Computed values

Compound & Symmetry & Case & Theory & Result \\
\hline
Ti3Ru & Immm & +2% biaxial strain in the (001) plane, other dimensions held & HLE17 & density of states N(E) averaged over approximately EF ± 0.2 eV 1.311 states/eV per atom; mean Fermi speed 2.382 10⁵ m/s \\
CaAgGa2Si & Imm2 & on the lattice of CaCuGa2Si & PBEsol & density of states N(E) averaged over approximately EF ± 0.2 eV 0.188 states/eV per atom; orientationally averaged unscreened plasma frequency 4.770 eV; mean ρ0 × λ over crystal directions 20.25 10⁻¹⁶ Ω m² \\
Sc5RuAl4 & P4/mmm & - & r2SCAN+D3(BJ) & density of states N(E) averaged over approximately EF ± 0.2 eV 0.357 states/eV per atom \\
Ag3AsSe4 & P-43m & -1.6% biaxial strain in the (111) plane & BLYP & density of states N(E) averaged over approximately EF ± 0.2 eV 0.716 states/eV per atom; strain energy Es 2.102 meV atom⁻¹; direction-averaged in-plane stress σip (positive for tension) -0.764 GPa \\
ScAu4In & Cmmm & on the lattice of YAu4In & WC & density of states N(E) averaged over approximately EF ± 0.2 eV 0.368 states/eV per atom \\
Zr5Zn & P-62m & +0.75% shear strain between [1-100] and [11-20] & r2SCAN & density of states N(E) averaged over approximately EF ± 0.2 eV 0.848 states/eV per atom; strain energy Es 0.182 meV atom⁻¹; τ 0.354 GPa \\
RuIn2 & Fddd & at 3 GPa & HSE06 & density of states N(E) averaged over approximately EF ± 0.2 eV 0.083 states/eV per atom \\
Nb2CN & Pmma & - & HSEsol & density of states N(E) averaged over approximately EF ± 0.2 eV 0.365 states/eV per atom \\
RhP & Pnma & - & r2SCAN+rVV10 & density of states N(E) averaged over approximately EF ± 0.2 eV 0.407 states/eV per atom \\
Heusler HfPd2Sn & - & +1.6% biaxial strain in the (001) plane & HSE06 & density of states N(E) averaged over approximately EF ± 0.2 eV 0.296 states/eV per atom; mean Fermi speed 6.113 10⁵ m/s; strain energy Es 0.231 meV atom⁻¹; direction-averaged in-plane stress σip (positive for tension) -0.040 GPa \\
MgV2Rh3 & P4/mmm & - & r2SCAN & density of states N(E) averaged over approximately EF ± 0.2 eV 1.074 states/eV per atom; orientationally averaged unscreened plasma frequency 4.901 eV; basal-plane Drude plasma energy ħω_p 5.262 eV; c-axis Drude plasma frequency 4.083 eV; mean ρ0 × λ over crystal directions 8.082 10⁻¹⁶ Ω m²; in-plane ρλ product 6.927 10⁻¹⁶ Ω m² \\
RuNiCuAl3 & Amm2 & - & BLYP & density of states N(E) averaged over approximately EF ± 0.2 eV 0.522 states/eV per atom \\
Co2TaSi2 & I4/mmm & - & AM05 & density of states N(E) averaged over approximately EF ± 0.2 eV 0.471 states/eV per atom \\
BaCuAlSi2 & I-4m2 & +0.8% uniaxial strain along [001] & r2SCAN+SOC & density of states N(E) averaged over approximately EF ± 0.2 eV 0.210 states/eV per atom; strain energy Es 0.447 meV atom⁻¹; uniaxial stress (+ tensile, − compressive) 0.771 GPa \\
Ti2RhPtPb2 & P-6m2 & on the lattice of Ti2RhPtAl2 & r2SCAN & density of states N(E) averaged over approximately EF ± 0.2 eV 0.576 states/eV per atom \\
InGa3P2Sb2 & P3m1 & -1.5% biaxial strain in the (0001) plane & r2SCAN & density of states N(E) averaged over approximately EF ± 0.2 eV 0.028 states/eV per atom; strain energy Es 5.378 meV atom⁻¹; direction-averaged in-plane stress σip (positive for tension) -2.282 GPa \\